Relaxed structures from a DFT study of Al on Ga's site at the As core of the 30° Shockley partial in GaAs (F-43m)

They can include metastable forms and reference structures, such as a clean host or a free molecule. Learned potentials proposed many of the starting structures, and made any amorphous part.

The defect in the dipole's cell (AlAs288Ga287), relaxed in r2SCAN:
576
Lattice="21.4436 -19.6645 0.9696 20.3312 19.6645 -0.8532 0 0 16.0337" pbc="T T T"
As 12.495 9.409 -0.36
Ga 28.723 10.223 -0.287
As 17.196 6.133 -0.183
As 24.152 6.121 -0.152
Ga 19.517 6.941 -0.151
Ga 26.458 6.935 -0.206
As 19.49 9.394 -0.164
As 26.427 9.387 -0.21
Ga 14.831 10.216 -0.233
Ga 21.806 10.207 -0.158
As 14.856 12.677 -0.206
Ga 24.116 13.477 -0.151
As 21.913 2.85 -0.072
Ga 17.262 3.683 -0.118
Ga 24.218 3.669 -0.098
As 21.806 12.661 -0.123
Ga 17.188 13.488 -0.132
As 24.139 15.932 -0.076
Ga 22.026 0.398 0.045
As 17.253 15.943 -0.046
Ga 19.583 16.778 -0.02
As 12.97 -0.456 0.141
Ga 15.215 0.415 0.053
Ga 26.861 -2.858 0.237
Ga 12.988 -2.917 0.287
As 29.295 -6.935 0.402
As 31.644 -3.585 0.395
Ga 10.73 -6.306 0.469
Ga 31.624 -6.066 0.495
As 10.758 -3.896 0.476
As 8.393 -7.008 0.595
Ga 6.101 -2.9 0.719
Ga 34 -2.807 0.861
As 6.141 -0.424 0.858
Ga 3.902 0.444 0.966
As 41.225 -0.423 1.099
Ga 38.936 0.412 1.16
As 4.22 2.887 1.203
As 34.163 -0.365 1.279
Ga 6.582 3.688 1.27
As 6.637 6.146 1.37
Ga 34.489 3.747 1.505
As 34.526 6.189 1.535
Ga 8.983 6.932 1.558
Ga 11.329 10.256 1.618
As 11.429 2.81 1.685
As 32.19 2.994 1.674
As 13.69 6.132 1.722
Ga 29.909 6.995 1.671
As 29.892 9.434 1.693
As 9.583 -0.621 1.763
Ga 13.745 3.676 1.798
Ga 27.68 3.677 1.849
As 27.622 6.133 1.79
Ga 16.019 6.947 1.806
As 16.002 9.403 1.785
As 22.962 9.388 1.842
Ga 18.328 10.213 1.838
Ga 25.272 10.201 1.803
As 25.264 12.652 1.834
As 18.433 2.857 1.91
As 25.382 2.854 1.91
Ga 20.746 3.67 1.92
As 20.68 6.123 1.862
Ga 22.993 6.935 1.853
As 18.341 12.669 1.875
Ga 20.661 13.487 1.893
As 23.219 -0.421 2.048
As 30.043 -0.409 1.954
Ga 25.52 0.401 2.009
As 20.711 15.943 1.977
Ga 23.026 16.774 1.958
As 16.278 -0.415 2.114
Ga 11.766 0.396 2.075
Ga 18.576 0.408 2.069
As 18.731 -16.789 2.208
Ga 21.042 -15.957 2.175
As 21.043 -3.686 2.19
Ga 16.409 -2.868 2.217
Ga 23.356 -2.871 2.192
As 21.106 -13.502 2.251
Ga 16.498 -12.669 2.312
Ga 23.426 -12.684 2.261
As 16.502 -10.219 2.335
As 23.449 -10.227 2.289
Ga 18.811 -9.405 2.291
Ga 25.774 -9.414 2.333
As 18.789 -6.953 2.274
As 25.767 -6.957 2.306
Ga 21.101 -6.138 2.257
As 14.117 -3.704 2.307
As 28.052 -3.679 2.285
Ga 30.373 -2.821 2.321
Ga 14.156 -6.158 2.352
Ga 28.093 -6.135 2.378
Ga 9.557 -3.009 2.407
Ga 32.17 0.654 2.376
As 30.45 -10.257 2.484
Ga 11.876 -9.442 2.466
As 11.862 -6.998 2.495
As 32.794 -6.933 2.536
Ga 7.234 -6.201 2.614
As 7.251 -3.756 2.669
Ga 7.494 0.416 2.745
Ga 35.136 -6.149 2.757
As 35.191 -3.692 2.843
Ga 37.547 -2.889 2.937
As 2.834 -0.425 2.975
Ga 0.55 0.421 3.035
As 37.791 -0.436 3.146
Ga 35.508 0.366 3.243
As 7.796 2.829 3.261
As 35.617 2.856 3.459
Ga 10.17 3.589 3.61
As 10.165 6.074 3.595
Ga 33.379 6.988 3.56
As 12.495 9.407 3.65
Ga 31.084 3.846 3.689
As 31.05 6.261 3.679
Ga 12.494 6.933 3.7
Ga 28.737 10.223 3.718
As 14.928 2.855 3.846
As 28.841 2.86 3.841
As 17.191 6.126 3.826
Ga 26.465 6.946 3.799
As 19.491 9.393 3.844
As 26.433 9.398 3.797
Ga 14.828 10.221 3.777
As 14.848 12.684 3.806
As 21.918 2.853 3.934
Ga 17.254 3.672 3.895
Ga 24.22 3.669 3.908
As 24.16 6.124 3.854
Ga 19.513 6.938 3.858
Ga 21.809 10.209 3.85
As 21.818 12.666 3.884
Ga 17.18 13.489 3.882
Ga 24.131 13.486 3.856
As 24.182 15.946 3.929
Ga 22.061 0.402 4.042
Ga 28.913 0.379 3.979
As 17.235 15.944 3.974
Ga 19.563 16.775 3.994
As 19.767 -0.418 4.064
As 26.627 -0.423 4.057
Ga 15.057 0.411 4.087
As 22.185 -16.782 4.173
Ga 17.578 -15.964 4.23
Ga 24.513 -15.951 4.184
As 17.578 -3.69 4.217
As 24.531 -3.693 4.22
Ga 19.879 -2.869 4.185
As 12.733 -0.435 4.198
As 17.64 -13.505 4.298
As 24.584 -13.497 4.269
Ga 19.949 -12.683 4.264
Ga 26.916 -12.683 4.333
As 19.965 -10.227 4.292
Ga 22.281 -9.411 4.29
As 15.328 -6.964 4.34
As 22.265 -6.956 4.271
Ga 17.631 -6.142 4.28
Ga 24.586 -6.146 4.295
Ga 12.94 -2.884 4.3
Ga 26.849 -2.867 4.253
As 13.05 -10.241 4.437
As 26.951 -10.222 4.352
Ga 15.349 -9.412 4.351
As 29.299 -6.933 4.409
As 31.66 -3.583 4.4
Ga 29.285 -9.406 4.461
Ga 10.671 -6.142 4.487
Ga 31.63 -6.066 4.501
As 10.637 -3.662 4.499
As 8.384 -6.993 4.603
Ga 6.17 -2.902 4.721
As 6.417 -0.438 4.816
Ga 34.041 -2.845 4.854
Ga 4.091 0.417 4.938
Ga 32.256 0.649 4.86
As 41.154 -0.424 5.128
Ga 38.866 0.415 5.202
As 4.249 2.874 5.202
As 34.38 -0.431 5.274
Ga 6.596 3.679 5.261
As 6.647 6.14 5.366
Ga 34.511 3.752 5.484
As 34.535 6.193 5.543
As 32.229 2.975 5.637
Ga 8.987 6.932 5.559
Ga 11.329 10.257 5.626
As 11.385 2.787 5.715
As 13.678 6.115 5.735
Ga 29.903 7.004 5.709
As 29.89 9.441 5.714
Ga 13.724 3.651 5.816
Ga 27.671 3.682 5.828
As 27.617 6.137 5.798
Ga 16.01 6.937 5.814
As 15.998 9.395 5.791
Ga 18.326 10.208 5.845
Ga 25.27 10.196 5.813
As 25.258 12.646 5.849
As 30.243 -0.352 5.948
As 18.439 2.857 5.916
As 25.375 2.854 5.919
Ga 20.75 3.67 5.927
As 20.682 6.122 5.868
Ga 22.995 6.934 5.857
As 22.961 9.386 5.85
As 18.344 12.664 5.879
Ga 20.664 13.486 5.896
Ga 18.594 0.408 6.041
Ga 25.483 0.401 6.047
As 20.718 15.942 5.974
Ga 23.034 16.781 5.951
As 16.302 -0.421 6.06
As 23.193 -0.424 6.075
As 18.716 -16.786 6.221
Ga 21.032 -15.955 6.187
As 21.04 -3.687 6.205
Ga 16.411 -2.873 6.21
Ga 23.351 -2.874 6.204
As 21.102 -13.5 6.261
Ga 16.504 -12.666 6.318
Ga 23.421 -12.676 6.272
As 16.504 -10.217 6.347
As 23.45 -10.221 6.298
Ga 18.812 -9.405 6.302
Ga 25.777 -9.406 6.344
As 18.787 -6.952 6.288
As 25.776 -6.948 6.315
Ga 14.161 -6.162 6.346
Ga 21.099 -6.14 6.27
As 14.119 -3.709 6.285
As 28.075 -3.66 6.289
Ga 30.402 -2.784 6.319
Ga 11.626 0.385 6.272
Ga 11.877 -9.445 6.441
As 11.865 -7.004 6.436
Ga 28.105 -6.121 6.385
As 30.451 -10.258 6.491
As 32.79 -6.932 6.547
Ga 7.228 -6.214 6.633
Ga 9.524 -3.009 6.625
As 7.226 -3.774 6.715
Ga 35.131 -6.146 6.777
As 35.176 -3.688 6.879
As 2.872 -0.417 6.914
Ga 7.351 0.436 6.947
Ga 37.527 -2.878 6.958
Ga 0.582 0.421 6.991
As 37.707 -0.418 7.202
As 9.516 -0.615 7.255
Ga 35.412 0.444 7.334
As 7.758 2.855 7.288
As 35.6 2.901 7.48
Ga 10.148 3.606 7.632
As 10.155 6.084 7.607
Ga 33.372 6.993 7.567
Ga 31.086 3.727 7.675
As 31.07 6.18 7.677
Ga 12.489 6.935 7.709
As 12.495 9.408 7.657
Ga 28.723 10.223 7.73
As 28.814 2.884 7.839
As 17.197 6.133 7.834
Ga 26.458 6.935 7.811
As 26.427 9.386 7.807
Ga 14.83 10.216 7.784
As 14.856 12.676 7.811
Ga 29 0.439 7.912
As 14.949 2.853 7.852
As 21.913 2.85 7.945
Ga 17.262 3.682 7.899
Ga 24.219 3.669 7.919
As 24.152 6.121 7.864
Ga 19.517 6.941 7.866
As 19.49 9.394 7.853
Ga 21.806 10.206 7.859
As 21.806 12.661 7.894
Ga 17.188 13.488 7.885
Ga 24.116 13.477 7.866
As 24.138 15.931 7.941
As 26.7 -0.411 8.033
As 17.252 15.943 7.97
Ga 19.583 16.778 7.997
As 19.724 -0.416 8.082
Ga 15.215 0.414 8.07
Ga 22.026 0.398 8.062
As 22.193 -16.783 8.172
Ga 17.579 -15.959 8.246
Ga 24.521 -15.955 8.182
As 17.561 -3.685 8.228
As 24.541 -3.685 8.226
Ga 19.866 -2.867 8.195
As 12.969 -0.456 8.159
As 17.639 -13.501 8.31
As 24.588 -13.499 8.269
Ga 19.949 -12.682 8.275
Ga 26.922 -12.695 8.335
As 19.969 -10.226 8.301
Ga 22.285 -9.409 8.3
As 22.272 -6.954 8.279
Ga 17.619 -6.139 8.29
Ga 24.592 -6.14 8.303
Ga 12.988 -2.918 8.304
Ga 26.861 -2.859 8.254
As 13.028 -10.221 8.446
As 26.952 -10.231 8.358
Ga 15.337 -9.412 8.36
As 15.312 -6.959 8.352
As 29.295 -6.936 8.419
As 31.643 -3.585 8.412
Ga 29.284 -9.41 8.468
Ga 10.73 -6.307 8.486
Ga 31.624 -6.067 8.512
As 10.758 -3.897 8.492
As 8.392 -7.008 8.612
Ga 6.101 -2.901 8.736
Ga 34 -2.807 8.878
As 6.14 -0.426 8.875
Ga 3.902 0.444 8.983
As 41.225 -0.424 9.115
Ga 38.935 0.412 9.176
As 4.219 2.886 9.222
As 34.163 -0.365 9.295
Ga 6.581 3.686 9.284
As 6.636 6.144 9.388
Ga 34.489 3.747 9.522
As 34.526 6.189 9.552
Ga 8.981 6.931 9.575
Ga 11.329 10.255 9.635
As 11.428 2.811 9.7
As 32.19 2.994 9.691
As 13.69 6.132 9.739
Ga 29.909 6.994 9.688
As 29.892 9.434 9.71
As 9.584 -0.623 9.781
Ga 13.744 3.676 9.815
As 27.622 6.133 9.807
Ga 16.018 6.946 9.823
As 16.002 9.402 9.802
Ga 25.272 10.2 9.82
As 18.433 2.857 9.927
As 25.382 2.854 9.927
Ga 20.746 3.67 9.937
Ga 27.68 3.677 9.866
As 20.68 6.123 9.878
Ga 22.993 6.935 9.869
As 22.962 9.388 9.859
Ga 18.327 10.213 9.855
As 18.341 12.669 9.891
As 25.264 12.652 9.851
Ga 20.66 13.487 9.91
As 30.043 -0.409 9.971
Ga 25.52 0.401 10.026
As 20.71 15.943 9.993
Ga 23.026 16.774 9.974
As 16.278 -0.415 10.13
As 23.219 -0.421 10.065
Ga 11.766 0.397 10.092
Ga 18.576 0.408 10.086
As 18.73 -16.789 10.225
Ga 21.041 -15.957 10.191
As 21.043 -3.686 10.207
Ga 16.409 -2.868 10.233
Ga 23.356 -2.871 10.209
As 21.106 -13.502 10.268
Ga 16.498 -12.669 10.328
Ga 23.426 -12.684 10.279
As 23.449 -10.228 10.306
Ga 18.811 -9.405 10.307
Ga 25.774 -9.415 10.35
As 18.789 -6.953 10.291
As 25.768 -6.958 10.324
Ga 21.101 -6.138 10.274
As 14.117 -3.704 10.323
As 28.052 -3.679 10.302
Ga 30.373 -2.822 10.338
As 16.502 -10.219 10.351
Ga 14.156 -6.158 10.368
Ga 28.093 -6.135 10.395
Ga 9.557 -3.012 10.424
Ga 32.17 0.654 10.393
As 30.449 -10.258 10.501
Ga 11.876 -9.442 10.483
As 11.862 -6.999 10.512
As 32.794 -6.933 10.552
Ga 7.234 -6.202 10.631
As 7.251 -3.757 10.686
Ga 35.136 -6.149 10.774
Ga 7.497 0.411 10.761
As 35.191 -3.692 10.86
Ga 37.547 -2.89 10.954
As 2.832 -0.425 10.992
Ga 0.548 0.421 11.052
As 37.791 -0.436 11.163
Ga 35.508 0.366 11.26
As 7.794 2.822 11.278
As 35.617 2.856 11.476
Ga 10.168 3.588 11.624
As 10.163 6.073 11.613
Ga 33.379 6.988 11.577
Ga 31.084 3.846 11.706
As 31.05 6.261 11.696
Ga 12.492 6.933 11.717
As 12.495 9.407 11.667
Ga 28.737 10.222 11.735
As 17.19 6.126 11.843
Ga 26.465 6.946 11.816
As 26.433 9.398 11.814
Ga 14.827 10.221 11.794
As 14.847 12.684 11.823
As 14.927 2.855 11.863
As 28.841 2.86 11.858
Ga 17.254 3.672 11.912
Ga 24.22 3.669 11.925
As 24.16 6.124 11.871
Ga 19.513 6.938 11.875
As 19.491 9.393 11.861
Ga 21.808 10.209 11.867
As 21.817 12.666 11.901
Ga 17.18 13.489 11.898
Ga 24.131 13.486 11.873
As 24.182 15.945 11.946
Ga 28.913 0.379 11.996
As 21.918 2.853 11.951
As 17.235 15.944 11.991
Ga 19.562 16.775 12.011
As 19.767 -0.418 12.081
As 26.627 -0.423 12.074
Ga 15.057 0.411 12.104
Ga 22.061 0.402 12.059
As 22.182 -16.782 12.189
Ga 17.578 -15.964 12.247
Ga 24.51 -15.953 12.203
As 17.578 -3.69 12.234
As 24.531 -3.692 12.237
Ga 19.879 -2.869 12.202
As 12.733 -0.435 12.215
As 17.639 -13.505 12.315
As 24.584 -13.498 12.286
Ga 19.949 -12.683 12.281
As 19.965 -10.227 12.309
Ga 22.281 -9.411 12.307
As 22.265 -6.956 12.288
Ga 17.631 -6.142 12.296
Ga 24.586 -6.145 12.312
Ga 12.941 -2.884 12.316
Ga 26.849 -2.867 12.27
Ga 26.917 -12.684 12.354
As 26.95 -10.223 12.368
Ga 15.349 -9.412 12.368
As 15.328 -6.964 12.357
As 29.299 -6.933 12.426
As 31.66 -3.583 12.417
As 13.05 -10.241 12.454
Ga 29.285 -9.406 12.478
Ga 10.671 -6.143 12.504
Ga 31.63 -6.066 12.518
As 10.638 -3.663 12.516
As 8.384 -6.994 12.62
Ga 6.17 -2.902 12.738
As 6.414 -0.438 12.833
Ga 34.041 -2.845 12.871
Ga 32.256 0.649 12.877
Ga 4.086 0.417 12.954
As 41.153 -0.425 13.145
Ga 38.865 0.415 13.219
As 4.251 2.873 13.218
As 34.38 -0.431 13.291
Al 6.6 3.668 13.283
As 6.647 6.131 13.385
Ga 34.511 3.752 13.501
As 34.535 6.193 13.56
Ga 8.984 6.933 13.576
Ga 11.329 10.257 13.642
As 11.386 2.787 13.731
As 32.228 2.974 13.654
Ga 29.903 7.004 13.726
As 29.89 9.441 13.731
Ga 13.724 3.652 13.832
Ga 27.671 3.682 13.845
As 13.677 6.115 13.751
As 27.617 6.138 13.815
Ga 16.01 6.937 13.831
As 15.998 9.395 13.807
Ga 25.27 10.196 13.83
As 18.439 2.857 13.933
As 25.375 2.854 13.936
Ga 20.75 3.67 13.944
As 20.682 6.122 13.885
Ga 22.995 6.934 13.874
As 22.961 9.386 13.867
Ga 18.326 10.208 13.862
As 25.258 12.646 13.866
As 18.344 12.664 13.895
Ga 20.664 13.486 13.913
As 30.243 -0.352 13.965
As 20.718 15.942 13.991
Ga 23.034 16.78 13.968
As 16.303 -0.421 14.077
As 23.192 -0.424 14.092
Ga 18.594 0.408 14.058
Ga 25.483 0.401 14.064
As 18.716 -16.786 14.238
Ga 21.031 -15.955 14.204
As 21.04 -3.687 14.222
Ga 16.411 -2.873 14.227
Ga 23.351 -2.873 14.221
As 21.101 -13.499 14.278
Ga 16.504 -12.667 14.335
Ga 23.421 -12.676 14.288
As 23.45 -10.22 14.315
Ga 18.812 -9.405 14.319
As 18.787 -6.952 14.305
As 25.776 -6.948 14.332
Ga 21.099 -6.14 14.286
As 14.119 -3.709 14.301
As 28.076 -3.659 14.306
Ga 30.402 -2.784 14.336
Ga 11.627 0.386 14.288
As 16.504 -10.217 14.364
Ga 25.777 -9.406 14.36
Ga 14.161 -6.162 14.362
Ga 28.105 -6.121 14.402
As 30.452 -10.257 14.508
Ga 11.877 -9.445 14.458
As 11.865 -7.003 14.453
As 32.79 -6.932 14.563
Ga 9.524 -3.008 14.641
Ga 7.228 -6.214 14.65
As 7.226 -3.774 14.732
Ga 35.131 -6.147 14.794
As 35.176 -3.688 14.896
As 2.871 -0.417 14.931
Ga 37.527 -2.878 14.975
Ga 0.581 0.421 15.008
Ga 7.352 0.437 14.963
As 37.707 -0.418 15.219
As 9.517 -0.614 15.271
As 7.766 2.859 15.308
Ga 35.412 0.444 15.351
As 35.6 2.901 15.497
As 10.155 6.085 15.623
Ga 33.372 6.993 15.584
Ga 10.155 3.606 15.652
Ga 31.086 3.727 15.691
As 31.07 6.18 15.694
Ga 12.489 6.936 15.725
Ga 29 0.44 15.929
As 14.949 2.853 15.869
As 28.814 2.884 15.856
As 19.724 -0.416 16.099
As 26.7 -0.411 16.05
As 22.192 -16.783 16.189
Ga 24.519 -15.955 16.197
As 17.561 -3.685 16.245
As 24.541 -3.685 16.243
Ga 19.866 -2.867 16.212
Ga 17.579 -15.959 16.264
As 17.638 -13.501 16.327
As 24.588 -13.499 16.285
Ga 19.949 -12.682 16.292
As 19.969 -10.225 16.318
Ga 22.284 -9.408 16.316
As 22.272 -6.954 16.296
Ga 17.619 -6.139 16.307
Ga 24.592 -6.139 16.319
Ga 26.923 -12.692 16.35
As 26.952 -10.229 16.375
Ga 15.337 -9.411 16.377
As 15.312 -6.959 16.369
As 13.028 -10.221 16.463
Ga 29.284 -9.409 16.485
